Pu5AgHg2 in P2/m by DFT (r2SCAN) -> formation energy -0.17 eV atom⁻¹